Within PBEsol on HSE06 geometries, the Sc$_{Si}$-O$_{i}$ complex in 4H-silicon carbide (P6$_3$mc) (4H polytype, charge 0, spin 1/2, on the quasi-cubic site of Si, about Cs symmetry, nucleus: Sc with 1 O at 2.03 Å and 5 C at 2.08 to 2.77 Å, part of the defect, 2.42 Å from the atom with the most spin) (remark: not checked against measurements) is found to have a nuclear quadrupole coupling constant of ⁴⁵Sc of -39.5 MHz.
interstitial O near the a-La$_2$O$_3$/a-SiO$_2$ interface (4.4 Å into the amorphous La2O3 from interface 1, bonded to 2 La + 1 Si at charge +2, bonded to 2 La + 1 Si at charge -2) was studied in HSE06 (remark: one site in one model; the defect moves or rebonds away from this site; its depth differs with its charge; this method missed its lab check), where its (+2/0) charge transition level above the VBM of amorphous La$_2$O$_3$ equals 1.31 eV, its thermodynamic transition level (+2/0), energy below the conduction band minimum of amorphous La$_2$O$_3$ equals 3.41 eV, its (+2/0) charge transition level above the VBM of amorphous SiO$_2$ equals 3.39 eV and its thermodynamic transition level (+2/0), energy below the conduction band minimum of amorphous SiO$_2$ equals 4.08 eV.
Within optB88-vdW//rev-vdW-DF2, Al(N(CH3)2) adsorbed on Al/Rh-terminated RhAl(110) precovered with 5.9 P per nm² (1.01 nm² cell) (remark: the same calculation in rev-vdW-DF2 missed its lab check on clean surfaces; the surface itself rearranges) is found to have a reaction energy to form it from solid aluminum and gaseous CH$_4$, NH$_3$ and H$_2$ of -0.73 eV and a ΔE$_{ads}$ relative to the clean surface (positive = weaker adsorption) of -0.53 eV.
Within harmonic transition-state theory on RPBE//rev-vdW-DF2, the dissociation of adsorbed SiH$_3$Cl into adsorbed SiH$_3$ and Cl on F-covered, Si-terminated tetragonal WSi$_2$(112) (16.9 F nm⁻²) (1.24 nm² cell) (remark: the layer has a lower arrangement that the search missed; the surface itself rearranges; the layer rearranges into a higher form than its reference, and a lower one may exist; may include a further rebuilding of the surface) is found to have a log10 of the reactive sticking coefficient at 300 °C, neglecting site blocking by the layer of -50.8.
The Be$_{Al}$-Te$_{As}$ complex in zinc blende aluminum arsenide (F$\bar{4}$3m) (charge 0, atom: Te with 1 Be at 2.54 Å and 3 Al at 2.67 Å, part of the defect) was studied in r²SCAN ΔSCF (remark: such values missed their lab check, which had only other elements; one k-point can split like atoms by about 0.3 eV), where its Te 3d XPS chemical shift vs. Te on the As site (q = +1) equals -0.51 eV, its initial-state component of the Te 3d XPS chemical shift, referenced to tellurium substituting for arsenic in the +1 charge state equals -0.52 eV and its final-state screening term in ΔE$_B$(Te 3d) relative to Te_As(q = +1) equals 0.01 eV.
gaseous RhMeCl2 (name: dichloro(methyl)rhodium) was studied in G0W0@ωB97X-D3(BJ)//ωB97X-D3(BJ) (remark: not checked against measurements; a ground state's spin is unsure), where its ionisation energy of occupied level 7, counted from the highest, degenerate levels grouped equals 11.5 eV, its ionisation energy of occupied level 8, counted from the highest, degenerate levels grouped equals 11.9 eV, its ionisation energy of occupied level 9, counted from the highest, degenerate levels grouped equals 12.0 eV, its ionisation energy of occupied level 10, counted from the highest, degenerate levels grouped equals 12.0 eV, its ionisation energy of occupied level 11, counted from the highest, degenerate levels grouped equals 12.3 eV and its ionisation energy of occupied level 12, counted from the highest, degenerate levels grouped equals 12.4 eV.
Tc substituting for Zn in zinc oxide (charge +3, spin 1, about C3v symmetry, nucleus: O with 3 Zn at 1.97 Å and 1 Tc at 2.11 Å, 2.11 Å from the atom with the most spin) was studied in PBEsol on HSE06 geometries, where its isotropic ¹⁷O hyperfine constant A$_{iso}$ equals 1.97 MHz, its uniaxial hyperfine constant b of the oxygen-17 nucleus (A∥ = a + 2b) equals 0.96 MHz, its C$_Q$(¹⁷O) equals -0.60 MHz and its Voronoi atomic spin population ρ equals 0.022 electrons.
Within G0W0@ωB97X-D3(BJ)//ωB97X-D3(BJ), gaseous SnMe(NH2)3 (name: triamido(methyl)tin) is found to have an ionisation energy of occupied level 1, counted from the highest, degenerate levels grouped of 9.2 eV.
the reactant complex of the gas-phase addition W((CH3)3CN)2(N(CH3)2)2 + N2H4 → W((CH3)3CNH)((CH3)3CN)(N(CH3)2)2(NH2NH) (singlet) was studied in ωB97X-D3(BJ), where its entropy minus the summed entropies of the isolated reactants, all at 1 bar and 298 K equals -157.4 J/(mol K) and its overall charge on the first reactant's atoms by Hirshfeld (stockholder) partitioning equals 0.05 e.
the elementary step AlI$_3$* + * → AlI$_2$* + I* on Ni$_2$Al$_3$(10$\bar{1}$1) with Al termination was studied in r²SCAN+rVV10//rev-vdW-DF2 (remark: this method puts whole depositions too far uphill), where its energy of reaction with all species adsorbed separately equals -0.03 eV.
Within PBEsol + Landauer transport, F at the Σ5 (001) twist grain boundary in fcc Ir (substituting for Ir, 1.35 solute atoms per nm²) (remark: the same calculation in r2SCAN missed its lab check on pure metals' clean boundaries; may not be converged) is found to have an excess specific resistance relative to the clean boundary of 0.046 fΩ m², a RA of 0.647 fΩ m², an average probability of electron reflection of 56.9 % and a Landauer conductance divided by cross-sectional area of 0.8798 ×10¹⁵ S/m².
Within PBEsol ΔSCF on r²SCAN+rVV10 geometries, a C atom (in C5H2F5O2; bonded to 3 F and C) of reacted hexafluoroacetylacetone (enol) (split into C5H2F5O2 (on Al and N) and F (on Al)) on clean AlN(10$\bar{1}$0) surface (coverage 1.08 per nm²) (remark: its lab check passed, but had no case like this; other products may be lower; less sure, as electrons probably drifted into a level that the hole pulls down) is found to have a C 1s core ionization energy (relative to the vacuum level of the surface with no adsorbate, calibrated using one experimental peak) of 297.10 eV.
Within DD-PBE0 on HSE06 geometries, the N$_{B}$-V$_{B}$ complex in h-boron nitride (at the measured lattice, charge 0, spin 1/2, about Cs symmetry) is found to have a total net spin on boron atoms of 0.02 electrons and a total net spin on nitrogen atoms of 0.99 electrons.
Within ωB97M-V with measured sublimation enthalpies, the reaction W((CH3)3CN)2(N(CH3)2)2(g) → W(s) + 2 CH3C(CH2)CH3(g) + 2 C2H2(g) + 5 H2(g) + 2 N2(g) (remark: this method missed its lab check) is found to have a 298 K reaction enthalpy of 6.29 eV.
Within DD-r²SCAN, Sr on Hf's site next to Ta on Hf's site in HfO2 (Pca21) (in its lowest form at each charge) (remark: the supercell may bias an open shell's anisotropy; not checked against measurements) is found to have a P$_{min}$ (q = -2, E$_F$ at VBM), lowest principal value of the elastic dipole tensor P$_{ij}$ (P > 0 for expansion) of 13.1 eV, an intermediate principal value of the elastic dipole tensor (positive = expansive) for charge state -2, Fermi level at the VBM of 21.4 eV and a highest elastic dipole principal value for the defect with charge -2, Fermi level at the top of the valence band (expansion positive) of 26.3 eV.
the dissociation step [Fe(H$_3$SiO$_4$)(H$_2$O)$_5$]⁺ = [Fe(H$_3$SiO$_4$)(OH)(H$_2$O)$_4$] + H⁺ (aqueous) (ligand, in any protonation state: silicate) was studied in LC-ωPBE-D3(BJ)/SMD//B3LYP-D4 with no outer waters and a literature proton hydration energy (remark: the same calculation in ωB97M-V/SMD missed its lab check; the method's mean absolute error on like measurements is 4.1 log units), where its pKa (25 °C) equals 13.0.
Within HISS, the Sn$_{Ga}$-V$_{As}$ complex in zinc blende gallium arsenide (F$\bar{4}$3m) (net spin 1 μB at charge +1 and 0 μB at charge 0, in a metastable form at charge +1) (remark: one charge is never the lowest (negative U); one vibration describes it poorly; other motions may carry the capture; such barriers missed their lab check, and real ones can be far lower) is found to have a Marcus-theory energy barrier to electron capture, initial charge +1 of 0.05 eV.
the gas-phase ion-pair formation e⁻ + Nb(tBu)F4 → Nb(tBu)F3⁺ + F⁻ + e⁻ was studied in PBE0-D3(BJ)//ωB97X-D3(BJ) (remark: not checked against measurements), where its thermochemical reaction threshold ΔE(0 K) equals 8.89 eV.
As on Ga's site in zinc-blende GaP (F-43m) (net spin 1 μB at charge +1 and 0 μB at charge 0) was studied in HISS (remark: such values missed their lab check), where its emission FWHM at 0 K for electron capture in charge state +1 equals 0.19 eV and its PL FWHM (0 K, hole capture, initial charge 0) equals 0.18 eV.
Within rev-vdW-DF2 on r²SCAN+rVV10 geometries, the reaction Si-N + H2S → Si-SH + H-N of one molecule with one Si-N bond in amorphous SiOCN (hydrogen content 11 at.%, cell composition Si$_{40}$O$_{40}$N$_{18}$C$_{10}$H$_{14}$) (at one 1.74 Å bond picked as typical, with the attacked Si bonded to 3 O and 1 N, and the leaving N to 1 H and 2 Si at angles of 107° and 139° to the bond) (remark: not checked against measurements; the glass is a bond-switching model) is found to have a reactant complex energy with respect to the isolated molecule and the empty glass of -0.39 eV.
Within RPBE on r²SCAN geometries, vacancy-assisted Mg migration in orthorhombic iridium monosilicide (Pnma) (on Si's site, paired with a vacancy of Si, axes b < a < c) (remark: not checked against measurements) is found to have a vacancy–solute binding energy, positive for attraction of 0.32 eV.
Within rev-vdW-DF2 with HSE06 band edges, B substituting for Zn in cubic zinc sulfide (with the pure elements as reservoirs) (remark: not checked against measurements) is found to have a formation energy (E$_F$ = E$_g$/2) of 1.95 eV and an energetically most favorable charge state, Fermi level halfway between VBM and CBM of 1 e.
Within PBEsol ΔSCF on r²SCAN+rVV10 geometries, a C atom (bonded to 2 H and 2 C; one of 2 alike) of intact adsorbed Ru(EtCp)2 on bare Cu(100) (coverage 0.99 per nm²) (remark: not checked against measurements; partly dissociated, with a bond stretched by over 18%) is found to have a core-level C 1s binding-energy shift (relative to C bonded to 2 H and 2 C in gaseous Ru(EtCp)2, after adding the adsorbate-free surface's work function) of -0.73 eV.
He$_{i}$ in cubic palladium (Fm$\bar{3}$m) (another low site, He next to 4 Pd, 1.61 Å from the nearest ideal Pd site) was studied in r2SCAN (remark: run without spin, though r2SCAN would give the crystal moments), where its He LVM energy (lowest of 3 modes, fixed host) equals 41 meV, its second-lowest of the three local vibrational mode energies of He (host atoms fixed) equals 47 meV and its energy of the highest of the three local vibrational modes of He in a frozen host lattice equals 63 meV.
Within r²SCAN+rVV10, the reaction Si-C + HBr → Si-Br + H-C of one molecule with one Si-C bond in hydrogenated amorphous silicon carbide (SiC:H) with 42% H (modelled as Si40C44H60) (at one 1.88 Å bond picked as typical, with the attacked Si bonded to 3 C and 1 Si, and the leaving C to 2 H and 2 Si at angles of 101°, 113° and 116° to the bond, in the product) (remark: the glass is a bond-switching model) is found to have a Bader effective charge of the Si being attacked of 1.79 e, a leaving C Bader charge of -0.72 e, an atoms-in-molecules (AIM) net charge of the molecule's bromine of -0.66 e and a QTAIM charge of the transferred H atom of 0.04 e.
The reaction Y-O + NH3 → Y-NH2 + H-O of one molecule with one Y-O bond in vitreous Y$_2$O$_3$ (at one 2.16 Å bond picked as typical, with the attacked Y bonded to 6 O, and the leaving O to 4 Y at angles of 87°, 100° and 105° to the bond) was studied in r²SCAN+rVV10 (remark: a learned potential made the glass; other bonds change too; includes a lasting rearrangement of the glass), where its zero-point energy correction to the pre-reaction complex energy (relative to the free gas and the empty glass) equals 0.12 eV.
Se$_{O}$ in beta-gallium oxide (charge +1, spin 1/2, on the O site with 3 Ga at a mean 1.91 Å, about C1 symmetry) was studied in HSE06 (remark: this charge is never the stable one), where its total net spin on gallium atoms equals 0.05 electrons, its total net spin on oxygen atoms equals 0.39 electrons and its total net spin on selenium atoms equals 0.56 electrons.
Within PBEsol on HSE06 geometries, the Ti$_{Mg}$-V$_{O}$ complex in cubic magnesium oxide (Fm$\bar{3}$m) (charge +1, spin 1/2, about C2v symmetry, nucleus: Mg with 5 O at 2.06 to 2.10 Å, 4.23 Å from the atom with the most spin) (remark: the isotropic part lacks core polarization) is found to have an isotropic HFCC of magnesium-25 of 2.77 MHz and a b(²⁵Mg) = (A∥ − a)/2 of 0.11 MHz.
The reaction Al* + 3 F* + 2 SiI4(g) → Al vacancy + AlFI2(g) + 2 SiFI3(g) at a top Al atom (originally bonded to 6 F) on α-AlF$_3$(01$\bar{1}$2) at its sixfold-coordinated site (1.92 nm² cell) was studied in RPBE//r²SCAN+rVV10 (remark: r2SCAN+rVV10 missed its lab check on which materials etch), where its energy change of the overall reaction per etched atom equals 2.91 eV.
the ligand redistribution CoCl$_2$(g) + SiH$_2$Cl$_2$(g) → CoHCl(g) + SiHCl$_3$(g) was studied in transition-state theory with Eckart tunneling on ωB97M-V//ωB97X-D3(BJ) (remark: not checked against measurements), where its log10 of the bimolecular rate constant in cm³/(molecule·s) at 100 °C (high-pressure limit) equals -21.7, its log10 of the bimolecular rate constant in cm³/(molecule·s) at 200 °C (high-pressure limit) equals -20.1, its log10 of the bimolecular rate constant in cm³/(molecule·s) at 300 °C (high-pressure limit) equals -18.9 and its log10 of the bimolecular rate constant in cm³/(molecule·s) at 400 °C (high-pressure limit) equals -18.1.
(CH3)2NNH2* → CH3N(CH2)NH2* + H* on Mo(110) precovered with 10.7 F/nm² (1.12 nm² cell) was studied in optB88-vdW//rev-vdW-DF2 (remark: the same calculation in rev-vdW-DF2 missed its lab check on clean surfaces' barriers; the layer has a lower arrangement that the search missed; the barrier may be too high, as the path starts above the reactants' lowest state; the layer rearranges into a higher form than its reference, and a lower one may exist), where its ΔΔE_TS (covered − clean, each vs. gas phase) equals -0.01 eV.
Within HSE06 ΔSCF on r²SCAN+rVV10 geometries, a C atom (bonded to 3 H and Al, and to Ti of the surface) of intact adsorbed AlMe3 on bare anatase TiO2(101) (coverage 0.86 per nm²) (remark: its lab check passed, but had no case like this) is found to have a C 1s core ionization energy (relative to the vacuum level of the surface with no adsorbate, calibrated using one experimental peak) of 288.70 eV.